First-principles data

When Pd_Hf in monoclinic HfO2 (P2_1/c, #14) (spin-polarized, total moment 1 μB at charge state -3 and 0 μB at charge state -4) is calculated with HSE06 hybrid DFT (remark: it has rearranged away from the named sites; a lower electronic state was found; one vibration describes it poorly; the host also self-traps holes; such values missed their lab check), the emission FWHM at 0 K for hole capture in charge state -4 is 0.40 eV.
When Ni solute in Ti5Si3 (P6_3/mcm, #193) (chemical-potential range limited by precipitation of the pure elements or by vacancies forming spontaneously, without other compounds as competing phases) is calculated with r2SCAN meta-GGA (remark: not checked against measurements; a lower electronic state may exist), the equilibrium activation energy for diffusion by the interstitial mechanism, relative to its most stable site (Ti-rich limit) is 1.20 eV and the equilibrium activation energy for diffusion by the interstitial mechanism, relative to its most stable site (Si-rich limit) is 1.06 eV.
We ran r2SCAN meta-GGA on F replacing O in the TiN(001) / a-HfO2 / TiN(001) stack (4.5 angstrom from the electrode's outer atomic plane at interface no. 1, inside non-crystalline HfO2, bonding partners 3 Hf, 8.6×10¹³ per square centimetre) (remark: one site in one model; includes a wider rearrangement of the stack; not checked against measurements) and found that its defect formation energy at the electrode Fermi level, referenced to F2 and O2 molecules is -0.64 eV.
When Fe_i in 3C-GaP is calculated with r2SCAN with HSE06 band edges (remark: a lower state may be missing), the highest thermodynamically stable charge state is 2 e and the lowest stable charge state q is 0.00 e.
We ran ωB97X-D3(BJ) on gaseous Ru(PhEt)⁻ (quartet, anion of: (ethylbenzene)ruthenium) and found that its shortest centre–ligand Ru–C bond distance is 2.215 angstrom and its longest centre–ligand distance r_max(Ru–C) is 2.254 angstrom.
When a Ga atom (neighbours O at 1.84, 1.86, 1.89, 1.96 and 2.06 Å; nearest metal Ga at 2.84 Å; 2.56 Å from the defect) at an O vacancy (charge +2; the missing O was bonded to 3 Ga; nearest metals Ga at 2.3 Å, Ga at 2.3 Å, Ga at 2.6 Å, Ga at 2.8 Å and Ga at 3.5 Å) in amorphous GaZnO_x (Ga/Zn = 5/1) is calculated with r2SCAN meta-GGA (remark: such values missed their lab check; a learned potential made the glass), the C_Q (e²qQ/h) of ⁷¹Ga is 21.5 MHz and the EFG asymmetry parameter η is 0.81.
When the gas-phase dissociative electron attachment e⁻ + CF3C≡CF → C3F3 + F⁻ (parent molecule: tetrafluoropropyne) is calculated with PBE0-D3(BJ)//ωB97X-D3(BJ) (remark: not checked against measurements), the thermochemical threshold at 0 K is 1.47 eV.
We ran transition-state theory on RPBE//r2SCAN+rVV10 on the reaction NH3(g) + H* → NH2* + H2(g) (exchange with a surface group; the molecule's H atom bonds to the surface group's H atom, and the rest of the molecule stays on the surface) at a surface Al atom on otherwise adsorbate-free AlN(11-20) surface (surface cell area 1.07 nm²) (remark: not checked against measurements; a higher saddle may lie on the way; the barrier may be largely the molecule's release from another site) and found that its base-10 logarithm of the per-site rate (s⁻¹, per free site) of barrier crossing from the gas at 1 Torr and 1100 °C is 1.8, its base-10 logarithm of the per-site rate (s⁻¹, per free site) of barrier crossing from the gas at 1 Torr and 1350 °C is 2.0, its base-10 logarithm of the per-site rate (s⁻¹, per free site) of barrier crossing from the gas at 1 Torr and 1600 °C is 2.1, its log10 of the rate coefficient in s⁻¹ for crossing the barrier out of the adsorbed state at 1100 °C is 7.7, its log10 of the rate coefficient in s⁻¹ for crossing the barrier out of the adsorbed state at 1350 °C is 8.5 and its log10 of the rate coefficient in s⁻¹ for crossing the barrier out of the adsorbed state at 1600 °C is 9.2.